Simulation summary

Calculations on Al₂Ga₂B₃As₇ in R3m with r2SCAN yield an electron effective mass m* of 0.20 mₑ.

Calculations on Zr₂HfSSe₅ in P3m1 with rev-vdW-DF2 (remark: doubtful: the gap is so narrow that the bands may be inverted) yield an electron effective mass m* of 0.46 mₑ.

Calculations on chalcopyrite MgGeAs₂ (-1.2% (100) biaxial strain) with GLLB-SC yield an electron effective mass m* of 0.11 mₑ.

Calculations on SnCs₂Cl₅Br in I4mm (in the unit cell of Cs₂GeCl₅Br) with mBEEF yield an electron effective mass m* of 0.62 mₑ.

Calculations on Sc₅GaInSb₇ in R3m with r2SCAN yield an electron effective mass m* of 0.09 mₑ.

Calculations on C₂N₂ in Pbca with rev-vdW-DF2 yield an electron effective mass m* of 2.41 mₑ.

Calculations on AsNi₂GaO₆ in R3 with r2SCAN yield an electron effective mass m* of 0.35 mₑ.

With r²SCAN+D3(BJ), we obtain for B2S2O9 in C2 an electron effective mass m* of 0.64 mₑ.

With LDA, we obtain for CoLiNa₂H₆ in P3̄m1 an electron effective mass m* of 0.67 mₑ.

Calculations on CuYS₂ in C2/m (in the unit cell of YCuSe₂) with PBEsol (remark: doubtful) yield an electron effective mass m* of 1.19 mₑ.

With HISS, we obtain for C₂H₉N₄Se₄P in Cc an electron effective mass m* of 1.55 mₑ.

Calculations on ZnCu₂Ca₂O₂S₂ in I4/mmm with HLE17 yield an electron effective mass m* of 0.29 mₑ.

With HSE06, we obtain for Be₂SSe in I4̄2d (remark: doubtful) an electron effective mass m* of 0.34 mₑ.

Calculations on PdPtSe2O6 in P-1 (-2% uniaxial strain along [001]) with LDA yield an electron effective mass m* of 1.48 mₑ.

With MVS, we obtain for C18H12N4 in P-1 (at 2 GPa) an electron effective mass m* of 0.91 mₑ.

With rSCAN, we obtain for AlGa₂PAs₂ in Imm2 (remark: doubtful) an electron effective mass m* of 0.36 mₑ.

Calculations on C₁₂H₄F₄Cl₂O₂ in P1̄ with GAM (remark: doubtful) yield an electron effective mass m* of 3.32 mₑ.

With r2SCAN, we obtain for RbMgAs in P4/nmm (on the lattice of RbMgSb) an electron effective mass m* of 0.15 mₑ.

With HSE06, we obtain for CdSiP₂ chalcopyrite an electron effective mass m* of 0.33 mₑ.

Calculations on ZnCu₂I₄ in Fmm2 with r2SCAN yield an electron effective mass m* of 0.26 mₑ.

With r2SCAN, we obtain for Ta₂YLaO₈ in I4̄ an electron effective mass m* of 2.94 mₑ.

With PBEsol, we obtain for Cs2Rb2KCuSb2 in R-3m an electron effective mass m* of 0.19 mₑ.

With HSE06+D3, we obtain for COTe in R3m (at 0.5 GPa) an electron effective mass m* of 0.99 mₑ.

With r2SCAN, we obtain for PbZn4S2Te3 in Cm (remark: doubtful) an electron effective mass m* of 0.60 mₑ.